DFT results

We ran r2SCAN on SiC (Iba2, #45) and found that its E_f is 0.4 eV per atom. Measurements on SiC (phase not stated) find a formation enthalpy of -15 kcal/mol (298 K). We ran PBEsol on SnF2 (P4_12_12, #92) and found that its computed E_gap is 3.1 eV. When Hf2CN(10-10) surface (P-3m1, #164) (8.2 Å film) is calculated with r2SCAN+SOC, the D(E) averaged from about 0.2 eV below to about 0.2 eV above EF is 0.529 states/eV per atom. We ran MACE-MPA-0 (machine-learned potential) on the (11-20) surface of NiFe (P-6m2) (7.4 Å film) and found that its surface energy per unit area is 2.6 J m-2. We ran PBE on a neutral P vacancy in zincblende AlP (54-atom cell, P-rich) and found that its ΔEf is 4.3 eV. When ordered Sc0.5Al0.5N (C2/m, #12) is calculated with HSE03, the computed min. direct gap is 2.643 eV. We ran PBE+D3(BJ) on Ta2WS6 (Cm, #8) and found that its mean interlayer distance is 5.927 Å. When ordered Zr0.25Ti0.75S2 (Cm, #8) is calculated with SevenNet-0+D3(BJ) (machine-learned potential), the highest zone-center phonon frequency of the computed cell is 406.3 cm-1.